Simulation summary

TASK gives interstitial O near the SiO2/4H-SiC interfaces on both polar faces (model 3) (4.6 Å deep on the 4H-SiC side of interface 1, Si-face 4H-SiC(0001)/SiO2, 1 C + 1 Si bonds at q = 0, 3 Si bonds at q = -2) (remark: one site in one model; the same calculation in HSE06 missed its lab check) an effective electron correlation energy, U_eff, of the defect in charge state -1 of -1.58 eV.